Computed values

| Crystal | Space group | System | Theory | Remark | Result |
|---|---|---|---|---|---|
| CaCu$_{2}$O$_{3}$ | Cmmm | - | r2SCAN+U | - | magnetic moment 0.00 μ_B/atom |
| chalcopyrite cadmium silicon arsenide | - | - | r2SCAN, Reuss's bound at 300 K | - | Reuss bulk modulus K$_{R}$ at room temperature (r2SCAN) 66.3 GPa |
| PtAsP | P2$_{1}$3 | temperature: 600, bands: hse06, doping: 21 | Boltzmann transport at a constant relaxation time (r2SCAN's bands fitted to HSE06's, with spin-orbit coupling) | - | CRTA Seebeck coefficient α at an n-type doping level of 10²¹ cm⁻³ and 600 K -106 uV/K; conductivity effective mass m*$_{c}$ at 600 K for an electron concentration of 10²¹ cm⁻³ 0.67 mₑ; n-type Fermi surface complexity factor N$_{v}$*K* (10²¹ cm⁻³, 600 K) 4.9; (S²σ)_max for electron doping (CRTA, τ = 10 fs, T = 600 K) 47.7 μW/(cm K²); peak thermoelectric power factor (PF) for electrons along the most favorable axis at 600 K with a constant relaxation time of 10 fs 47.7 μW/(cm K²); n-type PF_best/PF_worst at 600 K and the optimal doping for the best axis 1.0 |
| tungsten phosphide(110) slab | P4$_{2}$mc | - | r2SCAN | - | work function φ 4.68 eV |
| half-Heusler ThRhSb | - | temperature: 300 | derived from AMSET without the carriers' screening of phonons (r2SCAN's bands fitted to HSE06's, with spin-orbit coupling), and from the phonons' Boltzmann equation (r2SCAN) | - | peak p-type ZT at 900 K with the lattice thermal conductivity scaled from 300 K 1.89 |
| BaGa$_{2}$H | P3m1 | - | PBEsol | - | bulk elastic modulus 43 GPa |
| MgBeSe2 | P-4m2 | - | G0W0 from r2SCAN (with r2SCAN's spin-orbit coupling added) | - | calculated E$_{g}$^dir (G0W0+SOC) 4.45 eV; lowest direct bandgap relative to the fundamental bandgap (one-shot GW with spin-orbit interaction) 0.00 eV |
| Na$_{2}$Ga$_{3}$N$_{3}$H$_{2}$(01$\bar{1}$5) slab | R3m | - | r2SCAN | may be polar | surface energy σ 1.27 J m-2 |